DFT results

zinc-blende CdTe, lithium hopping between interstitial positions, charge state +1 by HSE06 (remark: this method missed its lab check) -> migration barrier (in all three dimensions) 0.30 eV
bulk 2H-MoS2, nitrogen hopping between interstitial positions, charge state 0, unpaired electrons: 1 by r2SCAN (remark: this method missed its lab check) -> migration barrier (within the (0 0 1) plane) 2.23 eV
θ-Al2O3 (space group C2/m), V_O-mediated S_O diffusion, charge state +2 by r2SCAN -> migration barrier (along [0 1 0]) 2.27 eV, top of the highest hop in which the guest moves 1.35 eV, upper bound on the migration barrier (within the (1 0 0) plane) 3.03 eV, upper bound on the migration barrier (in all three dimensions) 4.14 eV
zinc-blende ZnTe, V_Zn-mediated Al_Zn diffusion, charge state -1 by RPA+ on r2SCAN's orbitals (remark: this method missed its lab check) -> migration barrier (in all three dimensions) 1.51 eV
C (space group Fd-3m), N migration by the vacancy mechanism, diamond-cubic, on C's site, paired with a vacancy of C, charge -1, unpaired electrons: 2 by HSE06 (remark: If the spin changes on the way, to 0 unpaired electrons, the barrier in r2SCAN could be as low as 5.76 eV; If the spin changes on the way, to 0 unpaired electrons, the barrier in HSE06 could be as low as 6.05 eV, or lower if opposite spins part) -> migration barrier (in all three dimensions) 6.75 eV, top of the highest hop in which the guest moves 5.16 eV
wurtzite AlN (space group P6_3mc), sodium hopping between interstitial positions, charge state +1 by r2SCAN (remark: r2SCAN's barrier changed by +0.40 eV from the smaller supercell to the larger, so it may not be converged in the cell's size) -> migration barrier (within the (0 0 1) plane) 1.40 eV, upper bound on the migration barrier (in all three dimensions) 2.61 eV
GeO2 (space group P42/mnm), W migration by the interstitial mechanism, rutile, charge +3, unpaired electrons: 1 by r2SCAN -> migration barrier (along [0 0 1]) 2.40 eV, upper bound on the migration barrier (in all three dimensions) 2.45 eV
tetragonal SrTiO3 (space group I4/mcm), tungsten hopping between interstitial positions, charge state +6 by r2SCAN (remark: In r2SCAN a form with the displaced host atom further from the guest, or the host further rearranged, lies up to 0.1 eV below the lowest compact form) -> migration barrier (in all three dimensions) 3.79 eV
monoclinic HfO2, sulfur hopping between interstitial positions, charge state +2 by RPA+ on r2SCAN's orbitals (remark: this method missed its lab check) -> migration barrier (within the (1 0 0) plane) 2.58 eV
rock-salt MgO, sodium hopping between interstitial positions, charge state +1 by RPA+ on HSE06's orbitals (remark: this method missed its lab check) -> migration barrier (in all three dimensions) 0.33 eV
zinc-blende BAs, tin hopping between interstitial positions, charge state +2 by HSE06 (remark: r2SCAN's barrier changed by +1.13 eV from the smaller supercell to the larger, so it may not be converged in the cell's size; In r2SCAN the search met a form with two or more host atoms on other elements' sites, 2.9 eV under the path's top; this method missed its lab check) -> migration barrier (in all three dimensions) 3.10 eV
anatase TiO2, hydrogen hopping between interstitial positions, charge state +1 by CCSD(T) embedded in RPA+ (remark: this method missed its lab check) -> migration barrier (within the (0 0 1) plane) 0.53 eV